{"formula": "alpha-alumina", "sg": "R-3c, No. 167", "case": "C–F defect pair (C_{Al}–F_{O}), charge +1, spin 1/2, about C1 symmetry, nucleus: Al with 6 O at 1.77 to 2.15 Å, 3.12 Å from the atom with the most spin", "xc": "HSE06", "remark": "the isotropic part lacks core polarization", "isotropic ²⁷Al hyperfine coupling a [MHz]": 15.1, "axial ²⁷Al hyperfine coupling b (A∥ = a + 2b) [MHz]": 1.45}
{"formula": "wurtzite AlN", "sg": "P63mc", "case": "Mg on Al's site next to interstitial H, charge -1, spin 1/2, about Cs symmetry, nucleus: Al with 4 N at 1.84 to 1.91 Å, 3.9 Å from the atom with the most spin, mean of 2 alike", "xc": "r²SCAN on HSE06 geometries", "remark": "this charge is never the stable one; the isotropic part lacks core polarization", "isotropic ²⁷Al hyperfine coupling a [MHz]": 45.4, "axial ²⁷Al hyperfine coupling b (A∥ = a + 2b) [MHz]": 4.02}